With r2SCAN ΔSCF on r2SCAN+rVV10 geometries, we obtain for a Cl atom (bonded to Ti; Cl-Ti 2.20 Å) of intact adsorbed TiCl4 on amorphous HfO2 with 6.7 F atoms/nm² (coverage 0.84 × 10¹⁴ cm⁻²) (remark: its lab check passed, but had no case like this; one small patch, and a learned potential made the glass; the surface is metastable, as it has a lower form; a bond of the surface opens) an EB(Cl 2p3/2) (adsorbate-free surface E_vac = 0, calibrated to one experimental line) of 203.69 eV. Calculations on a Cl atom (in BCl2; bonded to B) of reacted BCl3 (split into BCl2 (on O and Zn) and Cl (on Zn)) on bare w-ZnO(10-10) (coverage 0.75 × 10¹⁴ cm⁻²) with r2SCAN ΔSCF on r2SCAN+rVV10 geometries (remark: its lab check passed, but had no case like this; other products may be lower) yield an EB(Cl 2p3/2) (adsorbate-free surface E_vac = 0, calibrated to one experimental line) of 205.65 eV.